First-principles data

[RPBE on rescaled r2SCAN geometries] one sulfur atom introduced into the amorphous Ti₃₇Al₂₇C₃₆ structure, averaged over structural models, ZPE neglected (remark: not checked against measurements; a site's energy may be too low, if the glass itself settled; a cell of the glass isn't fully settled; a most stable site has a host atom moved to another place, and a lower one may have been missed; the glass itself settled at a site, which makes this unsure; a learned potential made the glass): solution energy at the most stable site (per atom, from triplet S2 gas) = -1.71 eV
[r2SCAN meta-GGA] one oxygen atom introduced into the amorphous W₅₀Si₂₀N₃₀ structure, in one cell, at the most stable site, with nearby atoms Si 1.65, W 2.00, W 2.15 Å away, without zero-point energy (remark: not checked against measurements; a learned potential made the glass): solution energy at the most stable site (per atom, from triplet O2 gas) = -3.32 eV
[RPBE on rescaled r2SCAN geometries] one boron atom introduced into the amorphous Ti₆₀Ni₄₀ structure, in one cell, at the most stable site, with nearby atoms Ni 1.97, Ni 2.08, Ni 2.13, Ti 2.25, Ti 2.30, Ti 2.31, Ti 2.36, Ti 2.43 Å away, without zero-point energy (remark: not checked against measurements; a learned potential made the glass): solution energy at the most stable site (per atom, from α-rhombohedral B) = -0.99 eV
[PBEsol on rescaled r2SCAN geometries] one sulfur atom introduced into the amorphous TaN structure, averaged over structural models, ZPE neglected (remark: not checked against measurements; the glass itself settled at a site, which makes this unsure; a most stable site has a host atom moved to another place, and a lower one may have been missed; a cell of the glass isn't fully settled; a learned potential made the glass): solution energy at the most stable site (per atom, from triplet S2 gas) = -2.24 eV
[PBEsol on rescaled r2SCAN geometries] one oxygen atom introduced into the amorphous Ti₄₇N₃₃O₂₀ structure, 1 cell, minimum-energy site, neighbor distances d(Ti) = 1.88, 1.92, 2.02, 2.09 Å, excl. ZPE (remark: not checked against measurements; a learned potential made the glass): solution energy at the most stable site (per atom, from triplet O2 gas) = -4.64 eV